Computed values

- ordered AlTlS<sub>0.5</sub>Se<sub>1.5</sub> [P3m1], -3% biaxial strain parallel to (0001): DFT-LDA lowest q = 0 optical phonon frequency ν<sub>opt</sub> (minus sign if imaginary) 31.17 cm⁻¹
- mercury thallium lead bromide HgTl<sub>2</sub>PbBr<sub>4</sub> [C2/m]: GGA-PBEsol speed of sound (shear waves, polycrystal) 0.997 km/s, θ<sub>D</sub> from elastic constants 104.3 K
- NiZnGa intermetallic [P4<sub>2</sub>/mmc]: GGA-PBEsol c<sub>33</sub> 258.3 GPa, c<sub>44</sub> 58.36 GPa, orientationally averaged unscreened plasma frequency 6.412 eV, ab-plane unscreened plasma frequency 6.846 eV, Drude plasma frequency for light polarized along c 5.439 eV, product of resistivity and electron mean free path, averaged over directions 9.973 10⁻¹⁶ Ω m²
- TaNb<sub>2</sub>Mo<sub>5</sub> intermetallic [I4/mmm], -0.5% biaxial strain parallel to (001): GGA-PBEsol near-Fermi-level density of states (DOS, window half-width ≈ 0.2 eV) 0.529 states/eV per atom, strain-induced change in total energy 1.133 meV/atom, average in-plane stress (σ<sub>xx</sub> + σ<sub>yy</sub>)/2 (tensile > 0) -2.325 GPa
- Hg3SSe2 [Cc]: PET-MAD-S 1.6 (machine-learned potential) cell volume per atom 28.5 Å³ per atom
- CsAlSbH [R3m]: PBEsol on HSE06 bands + spin-orbit coupling electron mobility (directional average, 300 K) 108.9 cm²/(V s), electron mobility in the ab plane at 300 K 152.5 cm²/(V s), μ<sub>e</sub> along c at 300 K 21.62 cm²/(V s), μ<sub>h</sub> (300 K, directional average) 88.64 cm²/(V s), in-plane (ab) hole mobility at 300 K 132.7 cm²/(V s), μ<sub>h</sub>,c (300 K) 0.550 cm²/(V s)
- ordered Cd<sub>0.25</sub>Hg<sub>0.25</sub>Zn<sub>0.5</sub>Te [I-4]: PET-OMat-S (machine-learned potential) compression modulus 38 GPa
- barium carbide [C2/c]: vdW-DF3-opt1 calculated direct band gap 2.025 eV
- ordered InP<sub>0.4</sub>Sb<sub>0.6</sub> [I-4m2]: HISS calculated direct band gap 0.607 eV
- ordered Nb<sub>0.5</sub>Ta<sub>0.5</sub>B [Pmc2<sub>1</sub>]: DFT-LDA formation energy -0.84 eV per atom
- FrRbAg<sub>2</sub>TeSe [C2/m]: HISS cell volume per atom 34.3 Å³ per atom
- Cs2GeP2 [Ibam], -3.6% biaxial strain in the (100) plane, other dimensions held: HSE (remark: without LO-TO splitting) ω<sub>max</sub>(Γ) 385 cm⁻¹